super-Cmcm InSb, nickel substitutional on indium (site 1 of 2), substituted fraction x = 1/12 by r²SCAN (remark: doubtful: it includes the strain energy of another functional's geometry) → substitution energy 0.94 eV
intermetallic MgLaZnIn in F$\bar{4}$3m, no. 216, gallium substitutional on zinc, substituted fraction x = 1/8 by GGA-PBEsol (remark: doubtful: the k-mesh, or the interpolation on it, may be too coarse) → substitution energy -0.27 eV
intermetallic AgAl in R$\bar{3}$m, no. 166, cadmium substitutional on aluminum (next to 3 Ag and 9 Al), substituted fraction x = 1/16 by r²SCAN → substitution energy 0.57 eV
magnesium carbide (Mg$_2$C) in Fm$\bar{3}$m, no. 225, cadmium substitutional on magnesium, substituted fraction x = 1/32 by r²SCAN+rVV10 → substitution energy 1.23 eV
indium gallium sulfide (InGa$_3$S$_4$) in R3m, no. 160, tin substitutional on gallium (site 1 of 3), substituted fraction x = 1/12 by LDA (remark: doubtful: it includes the strain energy of another functional's geometry) → substitution energy 1.72 eV
intermetallic Mn$_5$Al$_8$ in R3m, no. 160, arsenic substitutional on aluminum (next to 9 Al and 3 Mn), substituted fraction x = 1/16 by LDA (remark: doubtful: it includes the strain energy of another functional's geometry) → substitution energy 0.80 eV
K2H2MnOF5 in P21/m, S substituting for O, 1 in 4 by GGA-PBEsol (remark: not the ground state) → substitution energy 3.04 eV
lanthanum gallium telluride (La$_2$GaTe) in Cmcm, no. 63, aluminum substitutional on gallium, substituted fraction x = 1/8 by r²SCAN → substitution energy 0.49 eV
CdHg2Te3 in Pm, Zn substituting for Cd (site 1 of 2), 1 in 4 by r²SCAN+SOC (remark: doubtful: it includes the strain energy of another functional's geometry) → substitution energy 0.09 eV
Ca$_8$As$_5$S in I$\bar{4}$, no. 82, aluminum substitutional on arsenic (site 2 of 2), substituted fraction x = 1/10 by SevenNet-0 (machine-learned potential) → substitution energy 2.37 eV
Al$_2$AsSb in I$\bar{4}$2d, no. 122, gallium substitutional on aluminum, substituted fraction x = 1/20 by LDA (remark: doubtful: it includes the strain energy of another functional's geometry) → substitution energy 0.20 eV
WRhPtNi in I-4m2, Zn substituting for Pt, 1 in 8 by AM05 (remark: doubtful: it includes the strain energy of another functional's geometry) → substitution energy 0.90 eV
CaGeTe2 in R-3m, P substituting for Te, 1 in 14 by LDA (remark: doubtful: it includes the strain energy of another functional's geometry) → substitution energy 1.31 eV
hexagonal WSi$_2$, iridium substitutional on tungsten, substituted fraction x = 1/9 by r²SCAN → substitution energy 1.66 eV
cubic BAs, gold substitutional on boron, substituted fraction x = 1/27 by PET-OMat-S (machine-learned potential) → substitution energy 2.93 eV
Sc$_4$GeTe$_3$ in Cmmm, no. 65, indium substitutional on germanium, substituted fraction x = 1/4 by MACE-MPA-0 (machine-learned potential) → substitution energy 1.62 eV
mercury zinc selenide (Hg$_3$Zn$_2$Se$_5$) in Cm, no. 8, cadmium substitutional on mercury (site 2 of 3), substituted fraction x = 1/9 by HSE06 (remark: doubtful: it includes the strain energy of another functional's geometry) → substitution energy -0.93 eV
D019 WIr$_3$, ruthenium substitutional on tungsten, substituted fraction x = 1/6 by r²SCAN+D3(BJ) → substitution energy 1.70 eV
intermetallic CaMg$_8$Y$_3$ in P3m1, no. 156, titanium substitutional on yttrium (next to 3 Ca, 12 Mg and 1 Y), substituted fraction x = 1/9 by GGA-PBEsol → substitution energy 1.67 eV
intermetallic Ru$_3$Pt$_4$NiAl$_4$ in Cm, no. 8, lead substitutional on platinum (next to 3 Al and 5 Ru), substituted fraction x = 1/12 by TM (remark: doubtful: it includes the strain energy of another functional's geometry) → substitution energy 1.70 eV
barium zinc antimonide (BaZn$_2$Sb$_2$) in I4/mmm, no. 139, sulfur substitutional on antimony, substituted fraction x = 1/10 by SevenNet-0 (machine-learned potential) → substitution energy -0.63 eV
intermetallic Sr$_3$Pt$_7$Au$_2$ in C2/m, no. 12, indium substitutional on gold, substituted fraction x = 1/6 by HSE06 → substitution energy -0.55 eV
1T-NbS$_2$, platinum substitutional on niobium, substituted fraction x = 1/9 by PET-MAD-S 1.6 (machine-learned potential) (remark: doubtful: it includes the strain energy of another functional's geometry) → substitution energy 3.08 eV
beta-Mn-type Mo$_3$Al$_2$C, tin substitutional on aluminum, substituted fraction x = 1/16 by PET-OMat-S (machine-learned potential) → substitution energy 1.48 eV